Simulation summary

With r²SCAN-D4/SMD//B3LYP-D4, we obtain for Si–Si bond breaking by HCl attack on Si(SiH₃)F₂-SiH₃ in water (cluster model for Si) (3 further explicit waters, etchant at 1 mol/L, its parts already together, an alternative to the lowest path found, associative path) (remark: this method missed its lab check; rough, as a constrained structure stands in for a saddle) an activation free energy at 25 °C (largest rise from the reactants or any earlier minimum) of 123.4 kJ/mol.
With binary-encounter-Bethe (BEB) theory on Hartree-Fock orbitals with an ωB97M-V threshold, we obtain for gaseous HfCl(OEt) (name: chloro(ethoxo)hafnium) (remark: not checked against measurements; Hartree-Fock's electronic state may differ from DFT's; the spin-orbit correction may lower a closed shell slightly too much) a peak electron-impact TICS of 14.5 Å² and an electron kinetic energy at the ionisation cross-section peak (E_peak) of 71 eV.
With rev-vdW-DF2//r²SCAN+rVV10, we obtain for the etch step (*Si)2Si(OH)2 + H2O(g) + H2O(g) → (*Si)Si(OH)3 + *SiH + H2O(g) (H2O breaking the Si-Si back bond, with a second H2O as the proton's relay; once the site has reacted with 1 H2O) on mono-H-terminated Si(111), one H per top-layer Si (1.15 nm² cell) (remark: r2SCAN+rVV10 missed its lab check on barriers; a higher saddle may lie on the way; other bonds change too) an E_act relative to an intermediate state of 1.67 eV, an E_TS − E_separated reactants of 0.53 eV and an E_a,rev (from an intermediate) of 1.46 eV.
With ωB97M-V//r²SCAN+rVV10, we obtain for pyridine adsorbed on bare rutile TiO2(110) (coverage 0.87 per nm², intact) (remark: depends on the slab's thickness) a binding energy to the surface (negative if bound) of -1.57 eV.
Calculations on Ga-doped tetragonal (P42/nmc) Hf₀.₅Zr₀.₅O₂ with Ga on 6.25% of cation sites and compensating vacancies on 1.56% of O sites (clamped to the polar phase's (001) plane at -2% biaxial strain, in its own lowest orientation, one quasi-random Hf15Zr15Ga2O63 cell) with LDA (remark: not checked against measurements) yield a mean electronic dielectric constant of 5.32.
Calculations on the gas-phase dissociative ionization e⁻ + GeMeF2 → GeMeF⁺ + F + 2 e⁻ with r²SCAN-D4//ωB97X-D3(BJ) (remark: not checked against measurements) yield a thermodynamic energy threshold E_thr at 0 K of 12.94 eV.
Calculations on the gas-phase dissociation SnCl4(py) → SnCl3(py) + Cl (py: pyridine) with B2GP-PLYP-D3(BJ)//ωB97X-D3(BJ) (remark: not checked against measurements) yield an energy required to break the bond at T = 0 K of 3.31 eV.
Calculations on the second transition state in the aqueous cleavage of the Si-C bond of Si(CH2SiH3)(OH)2-CH2SiH3 (a cluster model of SiC or SiCO) by F⁻ (3 further explicit waters, etchant at 1 mol/L, associative path; at this point: Si-C breaks and H transfer) with ωB97M-V/SMD//B3LYP-D4 yield a Si–C(leaving group) Wiberg bond index of 0.15, a partial charge on the central Si from IAO population analysis of 1.84 e and a partial charge on the leaving carbon from intrinsic atomic orbital analysis of -1.22 e.
Calculations on the reaction Ru(dmbd)(CO)3 → Ru(dmbd)(CO)2* + CO* (Ru(dmbd)(CO)3 = tricarbonyl(2,3-dimethylbutadiene)ruthenium) on bare Pt(111) surface (1.07 nm² cell) with r²SCAN+rVV10 (remark: this method missed its lab check on barriers; its electronic state is in doubt) yield an energy of the transition state with respect to the separated reactants of -3.02 eV.
With B2GP-PLYP-D3(BJ)//ωB97X-D3(BJ), we obtain for the gas-phase dissociative electron attachment e⁻ + tBuF → CH3CFCH3⁻ + CH3 (parent molecule: tert-butyl fluoride) (remark: not checked against measurements) a thermodynamic energy threshold E_thr at 0 K of 3.64 eV.
With r²SCAN-D4/SMD//B3LYP-D4 with no outer waters and a literature proton hydration energy, we obtain for the deprotonation of [In(OH)(H₂O)₅]²⁺ in water to give [In(OH)₂(H₂O)₄]⁺ and H⁺ (remark: the same calculation in ωB97M-V/SMD missed its lab check; the method's mean absolute error on like measurements is 4.0 log units) a −log₁₀ K_a (T = 25 °C) of 1.8.
With r²SCAN+rVV10 on rescaled rev-vdW-DF2 geometries, we obtain for the Cl_Si defect in the topmost plane of the Si-terminated (111) surface of NiSi₂ (Cl relaxes off the site) (remark: the same calculation in rev-vdW-DF2 missed its lab check on pure metals; metastable, as the impurity lies lower away from the site) a substitutional formation energy E_f (μ_Cl from gaseous HCl minus 1/2 H₂, μ_Si from bulk solid Si) of 0.36 eV and a segregation energy relative to the equivalent site 4.6 Å below the surface (negative if this site is favored) of -3.13 eV.
With B3LYP-D4/C-PCM, we obtain for the first transition state in the aqueous oxidation of the Si-Ge bond of Si(GeH3)3-GeH3 (a cluster model of SiGe) by HO2⁻ (3 further explicit waters, etchant at 1 mol/L, multistep oxidation; at this point: Si-O forms) a silicon–germanium separation along the bond to the leaving group of 2.392 Å, an imaginary frequency magnitude of 85 cm^-1, a forming Si–O bond distance of 2.317 Å and an attack angle relative to the bond to the leaving group of 84 deg.
Calculations on a single Rh adatom on β-Si3N4(0001) with 6.0 Si-H and 6.0 NH per nm² (including any reaction with the surface) with r²SCAN+rVV10 (remark: this method missed its lab check; it reacts with the surface, and a lower structure may well be missing) yield a −E_ads, relative to the free atom (positive for stable adsorption) of 3.05 eV.
With r2SCAN, we obtain for barium interstitial in amorphous SiO₂ (charge +2, mean over cells) (remark: not checked against measurements; a learned potential made the glass; a lower path may be missing) a barrier to diffuse 10 Å from its lowest-energy site of 1.44 eV.
With PBE0-D3(BJ)//ωB97X-D3(BJ), we obtain for the gas-phase dissociative electron attachment e⁻ + Ni(CO)3(CNMe) → Ni(CO)3⁻ + CNMe (CNMe: methyl isocyanide) (remark: not checked against measurements; the double hybrid and the other functionals disagree) a thermodynamic energy threshold E_thr at 0 K of 0.06 eV.